First-principles data

Calculations on ZnCdSSe (P6₃mc) (-1% biaxial strain in the (10-10) plane) with r²SCAN yield an average volume per atom of 23.8 A^3/atom.
Calculations on Ni₂MgO₅ (Cmcm) (spins alternating (110) planes) with GAM yield a net magnetic moment μ of 0.00 Bohr magnetons per atom.
Calculations on AuCaBa₂ (Pmmn) with SG4 (remark: doubtful: it includes the strain energy of another functional's geometry) yield a formation energy from the elements of -0.29 eV atom⁻¹.
Calculations on La₂MgSiO₆ (R3̄) with PBEsol yield a formation energy from the elements of -3.28 eV atom⁻¹.
Calculations on ReCrPb₂O₆ (Fm3̄m) with PBEsol (remark: doubtful) yield a net magnetic moment μ of 0.10 Bohr magnetons per atom.
Experiment gives GeP (C2/m) a formation enthalpy of -21 kJ/mol (298.15 K). Calculations on germanium monophosphide (GeP) (Cmc2₁) with r²SCAN+D3(BJ) yield a formation energy from the elements of -0.01 eV atom⁻¹.
Calculations on AuMgP (P6₃/mmc) (at 8 GPa) with r²SCAN yield an a of 4.111 Å, a unit-cell edge length c of 6.840 Å, a ρ_calc of 8.370 g/cm3, an average nearest-neighbor distance of 2.557 Å, a min. Au–1NN distance of 2.373 Å and a longest Au bond length in the first coordination shell of 2.373 Å.
Calculations on NiPdGe₂ (P4mm) with r²SCAN yield a calculated bandgap of 0.00 eV.
Calculations on FeLuNSe (P4/mmm) with HSEsol (remark: not the ground state) yield a max. atomic spin moment ms of 3.502 μB.
With HSE06, we obtain for Zn₈S₆TeSe (Pm) a calculated bandgap of 2.89 eV.
Calculations on Mn₂Na₃SbO₆ (C2/m) with HSE06 yield a net magnetic moment μ of 0.00 Bohr magnetons per atom.
With SCAN, we obtain for BaCrPO6 (P312) (on the lattice of BaMoPO6) a net magnetic moment μ of 0.11 Bohr magnetons per atom.
Calculations on Co₃Ti₂Ge (P6₃/mmc) (on the lattice of Hf2Co3Ge) with PBEsol yield an average nearest-neighbor distance of 2.500 Å and a mean Ti-site bond distance (CN = 16) of 2.879 Å.
Calculations on CrMn₂B₆ (P6/mmm) with r²SCAN+SOC yield an electronic density of states near the Fermi level (within about 0.2 eV) of 0.317 states/eV per atom, a max. atomic spin moment ms of 2.253 μB and a highest atom-resolved orbital moment mL in absolute value of 0.008 μB.
With r²SCAN, we obtain for AgAlF₆ (R3̄) (remark: doubtful: a missing or small moment may come from starting with too little spin, or none) an electronic density of states near the Fermi level (within about 0.2 eV) of 1.315 states/eV per atom.
With PBEsol, we obtain for CuTiTa (P4/nmm) an average volume per atom of 15.2 A^3/atom.
With HSE06, we obtain for Rh₂FeS₄ (P1̄) a net magnetic moment μ of 0.00 Bohr magnetons per atom.
Calculations on PtLiRbF₆ (P3̄1c) with SCAN+rVV10 yield a calculated bandgap of 3.41 eV.
Calculations on Sr2ScIn3O8 (R-3m) with MACE-MPA-0 (machine-learned potential) yield a GH of 33.29 GPa, an E_VRH of 91.13 GPa, an elastic modulus C11 of 179.2 GPa, an elastic modulus C12 of 96.48 GPa, an elastic modulus C13 of 78.25 GPa and an elastic modulus C33 of 179.4 GPa.
Calculations on CdK₂ (P6/mmm) with HSE06 yield a Debye temperature derived from elastic moduli of 71.62 K.
Calculations on CoTi₃S₆ (R3̄) with PBEsol+DMFT yield a largest screened d-shell local moment in the paramagnetic phase of 0.656 μB, an instantaneous d-shell moment (maximum over sites) of 1.522 μB and an effective mass enhancement of 1.697.
With optPBE-vdW, we obtain for In₂LaNaI₆ (R3) an orientationally averaged effective hole mass (harmonic average) of 1.727 m0.
With r²SCAN, we obtain for Nb₂GeO₆ (C2/c) a formation energy from the elements of -2.58 eV atom⁻¹.
With LDA, we obtain for indium gallium zinc oxide (InGaZnO₄) (R3m) an average volume per atom of 11.5 A^3/atom.
Calculations on La3Ni2S6 (I4/mmm) (-2.4% biaxial strain in the (001) plane) with r²SCAN yield a strain along the (001) plane normal of 1.528 %.
Calculations on PdSnF6 (R-3m) (on the lattice of PdPbF6) with HSE06 yield a calculated bandgap of 2.82 eV.
With MACE-MPA-0 (machine-learned potential), we obtain for Pt₅FeV₂ (P4̄m2) a min. optical phonon freq. at Γ (imag. as negative) of 80.48 1/cm.
With PBEsol+D3(BJ), we obtain for Hg₇S₂Te₅ (R3m) a calculated bandgap of 0.00 eV.
With vdW-DF-C09, we obtain for GaLuO₃ (Pm3̄m) a CBM effective mass of 0.47 m0.
Calculations on PtBa₂O₂F₂ (I4/mmm) (-2.4% biaxial strain in the (110) plane) with r²SCAN yield an electronic density of states near the Fermi level (within about 0.2 eV) of 0.346 states/eV per atom and an average in-plane stress (tensile positive) of -3.740 GPa.
Calculations on ZrS2 (P63mc) with MVS yield a calculated smallest valence-to-conduction band gap at the same k-point of 2.012 eV.
With OFR2, we obtain for In3AlSb4 (P2/m) (+3.6% shear strain between [100] and [010]) an electronic density of states near the Fermi level (within about 0.2 eV) of 0.601 states/eV per atom.